Computed values

When Hf(OiPr)4 adsorbed on amorphous SiO2 with 4.1 OH per nm² (coverage 0.34 per nm², intact) is calculated with ωB97M-V//r²SCAN+rVV10 (remark: the same calculation in r2SCAN+rVV10 missed its lab check; one small patch, and a learned potential made the glass; counts from the monomer, though the vapour can be largely dimers; the surface is metastable, as it has a lower form; at best metastable, as a reacted form is lower in r2SCAN+rVV10), the E_ads (negative for stable adsorption) is -1.59 eV. We ran detailed balance with unit sticking on rev-vdW-DF2 on CH3I adsorbed on the Al/Co-terminated CoAl(110) surface (remark: this method missed its lab check on binding energies) and found that its log10 of the desorption rate constant in s⁻¹ at 200 °C is 5.1, its log10 of the desorption rate constant in s⁻¹ at 300 °C is 6.8 and its log10 of the desorption rate constant in s⁻¹ at 400 °C is 8.0. When Mo on B's site in zinc-blende BP (space group F-43m) (charge -1, no free-carrier scattering) is calculated with r²SCAN + T-matrix and Boltzmann transport (remark: this method missed its lab check on dopants that give free carriers), the lattice heat conductivity for 1 × 10¹⁷ defects per cubic centimetre at 300 K is 465 W m⁻¹ K⁻¹, the κph (T = 300 K, n_def = 1 × 10¹⁸ cm⁻³) is 424 W m⁻¹ K⁻¹, the kL (300 K, defect conc. 1e19 cm⁻³) is 304 W m⁻¹ K⁻¹, the phonon thermal conductivity at 300 K and a defect density of 1 × 10²⁰ cm⁻³ is 135 W m⁻¹ K⁻¹ and the phonon heat conductivity for 1 × 10²¹ defects per cubic centimeter at 300 K is 41.6 W m⁻¹ K⁻¹. We ran PBEsol on r²SCAN geometries on an extra Ir atom in amorphous HfSiO4 (charge +2, Fermi level at mid-gap, mean over cells' lowest sites) (remark: not checked against measurements; a learned potential made the glass) and found that its solution energy with bulk iridium as the reference state is 4.82 eV and its E_sol (ref. free Ir atom) is -3.56 eV.